First-principles data

Mg2InSbO6 (R3), +2% uniaxial strain along [0001]; HSE; cell parameter a 5.217 Å; cell parameter along the c axis 14.38 Å; density ρ 5.602 g cm⁻³; mean NN distance 2.016 Å; minimum distance from In to its nearest neighbors 2.107 Å; longest In–neighbour distance in the first coordination sphere 2.271 Å [experimental value: unstrained Mg2InSbO6 (rhombohedral Mg3TeO6 type, R-3): density 5.43 g/cm³ (X-ray density)]
orthorhombic YLuAu₆ (Pmm2, #25); HSE; mean atomic volume 20 Å³/atom
Hf3Pt (Pm-3n); optPBE-vdW; enthalpy of formation -0.5 eV per atom
triclinic Fe₃AlInSi₃ (P1̄, #2), +2% equibiaxial strain in (001), other strain components zero; GW (G0W0 from HSE06); calculated energy gap 1.0 eV
rhombohedral BaPb₂Ta₂O₈ (R3m, #160); GGA-PBEsol; lowest ω_opt(Γ) (< 0 if imaginary) -54.98 cm-1; relative permittivity ε_r (electronic contribution, averaged over directions) 4.601; directionally averaged long-wavelength refractive index 2.145; optical birefringence (extraordinary minus ordinary) 0.010
Zr4N5 (I4/m), +0.8% biaxial strain in the (001) plane; GGA-PBEsol; mean atomic volume 13 Å³/atom
monoclinic TaNb₁₀ (C2/m, #12), ε_biax = +1% in the (001) plane; GGA-PBEsol; mean atomic volume 18 Å³/atom
triclinic C₁₆H₄I₄N₄ (P1̄, #2); HSE06+D3 (remark: doubtful); effective mass of electrons 3.96 m0
orthorhombic AgCu₂Al₄ (Cmmm, #65); GGA-PBEsol; mean atomic volume 15 Å³/atom
orthorhombic BaSrPdAg₃Ga₄ (I2₁2₁2₁, #24); HSE; DOS near E_F (about ±0.4 eV) 0.429 states/eV per atom
orthorhombic CoRhAs₂ (Pmn2₁, #31); GGA-PBEsol; calculated energy gap 0.0 eV
monoclinic C₇H₄Br₂O (P2₁/m, #11), ε_biax = +3% in the (010) plane; HSE06+D3; calculated energy gap 2.9 eV
Ca5MgTe5S (Cm), +1.5% biaxial strain in the (100) plane; evGW0@r2SCAN; calculated smallest direct gap 3.498 eV
tetragonal CaAg₂CuF₈ (I4̄, #82); LDA (remark: doubtful: it includes the strain energy of another functional's geometry); enthalpy of formation -2.1 eV per atom
CrNbO3 (R-3); GGA-PBEsol; enthalpy of formation -2.2 eV per atom
orthorhombic Li₃Sc₃Pd₂PtSi₃ (Imm2, #44); B3LYP; calculated energy gap 1.5 eV